1. Sn4GaSb5 (R3m): HSE06 hybrid DFT calculated Eg (direct) 0.87 eV, calculated electronic band gap Eg with SOC included 0.33 eV, calculated minimum vertical band gap in the presence of SOC 0.72 eV
2. Y10Sb3Te3 (P-62m): r²SCAN+rVV10 highest spin moment in any atom-centred sphere 0.19 Bohr magnetons
3. Ta5B6 (Cmmm): r2SCAN meta-GGA electronic DOS at the Fermi energy 0.23 per eV per atom
4. AlGaS3 (P21/m): r²SCAN+rVV10 electron effective mass at 17° from the normal to the bc plane 0.39 m_e, electron effective mass me* along the b direction 0.51 m_e, effective mass of electrons at an angle of 17° to the crystallographic c axis 0.78 m_e